orthorhombic La₃SbO₇ in Cmcm, No. 63, neutral H interstitial (Hᵢ), 44-atom supercell, elemental reference states by GAM (remark: doubtful: it includes the strain energy of another functional's geometry) → defect formation energy 1.61 eV
tetragonal Pb₄SnSeTe₄ in I4mm, No. 107, neutral Pb vacancy defect (Vac_Pb) (site 4 of 4), 30-atom supercell, elemental reference states by PET-MAD-S 1.6 (machine-learned potential) → defect formation energy 1.20 eV
monoclinic MgZn₄ in C2/m, No. 12, neutral Zn vacancy defect (Vac_Zn), 30-atom host supercell, Zn-rich regime by DFT (PBEsol) (remark: doubtful) → defect formation energy 0.48 eV
tetragonal LaNiRuGe₂ in I4̄m2, No. 119, neutral La antisite on the Ru site (La_Ru), 25-atom supercell, elemental reference states by optB86b-vdW (remark: doubtful: it includes the strain energy of another functional's geometry) → defect formation energy 1.69 eV
monoclinic SnGe₇Si₄ in Pm, No. 6, neutral Si antisite on the Ge site (Si_Ge) (site 1 of 7), 24-atom supercell, elemental reference states by revTPSS (remark: doubtful: it includes the strain energy of another functional's geometry) → defect formation energy 0.09 eV
tetragonal Al₃BN₂P₂ in P4̄m2, No. 115, neutral B vacancy defect (Vac_B), 64-atom supercell, elemental reference states by TM (remark: doubtful: it includes the strain energy of another functional's geometry) → defect formation energy 2.12 eV
Cs2FeNiC6N6 in Fm-3m, neutral N vacancy, 32-atom cell, from the pure elements by DFT (PBEsol) → defect formation energy 4.56 eV
triclinic NbNi₂Te₂Se in P1̄, No. 2, neutral Se antisite on the Nb site (Se_Nb), 36-atom supercell, elemental reference states by DFT (PBEsol) (remark: doubtful: it includes the strain energy of another functional's geometry) → defect formation energy 3.00 eV